MoWSe2Te2 [P-6m2], Bi_Te, doped with 12.5% bismuth and biaxially strained by +1.2% in the (0001) plane / r²SCANh (remark: doubtful: the k-mesh, or the interpolation on it, may be too coarse) / total spin moment ms of the cell: 0.000 μB / largest on-site spin moment: 0.000 μB
BiLiO3(11-20) [R-3c], 10.8 Å thick film / PBE+D3(BJ) / IP: 7.04 eV
KTlCl2 [P-3m1], (10-10) surface, 3.7 Å film / HSE06@PBE / calculated minimum direct energy gap: 4.317 eV
TiHfSr2O6 [I4/m] / DFT (PBEsol) (remark: doubtful) / electron band mass: 0.80 m₀
Nb4C2PS [P-6m2], (11-20) surface, 6.6 Å film / DFT (PBE) / E_surf: 2.16 J/m2
Ni2PtPdCo2Fe2 [R3m] / r²SCAN+rVV10 / density of states within about 0.4 eV of the Fermi energy: 1.067 states/eV per atom / spin polarisation near the Fermi level: -71.41 % / largest on-site spin moment: 3.065 μB
2H-MoTe2 [P63/mmc], ultrathin sheet, layer count 1 / r²SCAN+rVV10 / formation energy from the elements: -0.22 eV/atom
CdSiCTe [R3m] / r2SCAN meta-GGA / volume per atom: 22.5 Å³/atom
TiGeSi(001) [C2/c], 10.9 Å thick film / PET-OMat-S (machine-learned potential) / E_surf: 1.47 J/m2
MoSi2-type Al2Os, neutral v_Os, -1.6% biaxial (001) strain, 27-atom supercell, Os-rich conditions / DFT (PBEsol) (remark: doubtful: it includes the strain energy of another functional's geometry) / formation energy E_f: 2.67 eV
Co4SbAs3S4 [R3] / HSE06 hybrid DFT (remark: doubtful: it includes the strain energy of another functional's geometry) / energy of mixing ΔE_mix (reference states: CoSbS and CoAsS, both in space group P213): 20.81 meV atom⁻¹
B31 NiSi(001), 11.2 Å thick film / AM05 / work function: 4.25 eV; vs observed: NiSi (Pnma): work function 4.84 eV (approximate value)
W3GeSi5(010) [Fmm2], 6.8 Å thick film / MACE-MPA-0 (machine-learned potential) / E_surf: 2.02 J/m2
VGaC2(10-10) [P63mc], 14.3 Å thick film / DFT (PBE) / IP: 3.91 eV
Si5CGe4 [R3m], (11-20) surface, 5.6 Å film / DFT-LDA / work function: 4.71 eV
Mo3InSe3 [P63/m], (10-10) surface, 15.2 Å film / DFT (PBEsol) (remark: doubtful) / E_surf: 0.09 J/m2